First-principles data

Q: What does DFT-HSE06 give for Ti3Ir2NiAl3 (P-62m) (+3% biaxial strain in the (0001) plane)?
A: The volume per atom is 15 A^3/atom.

Q: What does DFT-PBEsol give for NbTi3Zr4Ge4 (No. 121)?
A: The electronic density of states near the Fermi level (within about 0.4 eV) is 0.741 states/eV per atom, the Hill shear modulus is 63.02 GPa, the VRH-averaged elastic modulus E is 164.8 GPa, the highest Γ-point phonon frequency of the simulation cell is 324.0 cm⁻¹, the excess enthalpy over a mechanical mixture of P4/nmm ZrTiGe and P4/nmm ZrNbGe is -5.866 meV/atom and the ν_VRH is 0.307.

Q: What does DFT-PBEsol give for SnCsO6I (No. 149) (remark: doubtful)?
A: The directionally averaged hole effective mass (harmonic mean) is 3.790 mₑ.

Task: estimate the DFT-r2SCAN result for InAu2Ca (No. 225).
Answer: volume per atom 21 A^3/atom

Q: What does DFT-PBEsol give for Sc3GeTe2 (No. 164) (on the lattice of Y3GeTe2)?
A: The bulk resistivity at room temperature is 55 μΩ cm.

Q: What does DFT-HSE06 give for CaLaPdCu (Amm2)?
A: The electronic density of states near the Fermi level (within about 0.2 eV) is 0.557 states/eV per atom and the average band velocity magnitude at E_F is 4.317 10⁵ m/s.

Task: estimate the DFT-HSE06 result for InPd2La (No. 166) (remark: without LO-TO splitting).
Answer: highest-frequency Γ mode without LO–TO splitting 167 cm⁻¹

Task: estimate the DFT-PBEsol result for BaZnTe2O7 (Ama2) (-1% biaxial strain in the (001) plane) (remark: without LO-TO splitting).
Answer: highest-frequency Γ mode without LO–TO splitting 769 cm⁻¹

Q: What does DFT-r2SCAN give for Sn4Te5 (I4/m)?
A: The electronic density of states near the Fermi level (within about 0.2 eV) is 0.587 states/eV per atom, the Hill shear modulus is 14.01 GPa, the VRH-averaged elastic modulus E is 37.12 GPa, the elastic modulus C11 is 62.01 GPa, the elastic modulus C12 is 16.66 GPa and the elastic modulus C13 is 21.29 GPa.

Task: estimate the BLYP result for Ca2PdPtH8 (C2/m).
Answer: ΔH_f -0.4 eV/atom

Q: What does DFT (LDA) give for Mg2BN2Br (C2/c) (at 8 GPa)?
A: The ε_∞ (isotropic average) is 3.977 and the n_∞ (orientational average) is 1.994.

Q: What does DFT-HSE06 give for Mg3LiTlO4 (No. 8) (remark: without LO-TO splitting)?
A: The highest-frequency Γ mode without LO–TO splitting is 630 cm⁻¹.

Task: estimate the DFT-r2SCAN result for MnIr2Al3 (P4/mmm) (remark: doubtful).
Answer: elastic modulus C44 135.6 GPa, ν_VRH 0.233, longitudinal acoustic velocity (polycrystalline average) 5.414 km/s, S-wave velocity of the polycrystalline material 3.194 km/s and Debye temperature from elastic constants 442.1 K

Task: estimate the TM result for Zn2Cd3MgSe6 (No. 156) (remark: doubtful: it includes the strain energy of another functional's geometry).
Answer: ΔH_f -0.6 eV/atom

Task: estimate the HISS result for In5PSb4 (R3m) (+3% biaxial strain in the (0001) plane).
Answer: computed bandgap energy 0.2 eV

Task: estimate the DFT-r2SCAN result for Cu3IrPt2 (No. 123).
Answer: ΔH_f 0.0 eV/atom

Task: estimate the DFT-r2SCAN result for ScMnFeCo3 (R3m).
Answer: electronic density of states near the Fermi level (within about 0.4 eV) 0.656 states/eV per atom, spin polarization P close to the Fermi level -58.01 %, highest Γ-point phonon frequency of the simulation cell 368.6 cm⁻¹, maximum local spin moment 3.844 μ_B and excess enthalpy over a mechanical mixture of F-43m ScMnFe4 and F-43m ScMnCo4 -53.12 meV/atom

Q: What does TASK give for CaSr3Te4 (No. 65)?
A: The computed bandgap energy is 3.0 eV.

Task: estimate the DFT-PBEsol result for Zn3SeS2 (No. 9).
Answer: volume per atom 20 A^3/atom

Q: What does TPSSh give for AgSbF4 (P4/mmm)?
A: The computed bandgap energy is 2.7 eV.

Q: What does DFT-HSE06 give for Ru2YGeSi (No. 107) (+1% biaxial strain in the (001) plane)?
A: The lowest optical-branch frequency at the BZ center (negative for an imaginary mode) is 128.9 cm⁻¹.

Task: estimate the r2SCAN+SOC result for V2Pt3Zn (P4/mmm) (-1.5% uniaxial strain along [001]).
Answer: volume per atom 14 A^3/atom

Q: What does vdW-DF-cx give for In4SSe (No. 12) (remark: without LO-TO splitting)?
A: The highest-frequency Γ mode without LO–TO splitting is 179 cm⁻¹.

Task: estimate the DFT-HSE06 result for Zr2CaSrO6 (No. 26).
Answer: volume per atom 13 A^3/atom

Q: What does HLE16 give for SnSi3 (No. 8)?
A: The computed min. direct gap is 1.018 eV.

Task: estimate the DFT-PBEsol result for CsHF (C2/m) (at 3 GPa) (remark: without LO-TO splitting).
Answer: highest-frequency Γ mode without LO–TO splitting 3937 cm⁻¹

Task: estimate the DFT-r2SCAN result for Sr2SeTe (No. 166).
Answer: bulk elastic modulus 39 GPa

Task: estimate the DFT-HSE06 result for Fe2YMg2 (No. 139) (remark: doubtful).
Answer: ΔH_f 0.2 eV/atom

Q: What does PET-OMAD-S (machine-learned potential) give for Zn2InTi3 (No. 123)?
A: The bulk elastic modulus is 111 GPa.

Task: estimate the DFT (LDA) result for CuInSe2 (P-4m2) (+3% biaxial strain in the (001) plane, other dimensions held).
Answer: elastic strain energy 17.91 meV/atom and mean in-plane stress (negative in compression) 3.712 GPa

Q: What does DFT (LDA) give for Zr2NS (No. 194)?
A: The electronic density of states near the Fermi level (within about 0.2 eV) is 0.381 states/eV per atom.

Q: What does DFT (LDA) give for antifluorite sodium selenide?
A: The bulk elastic modulus is 29 GPa.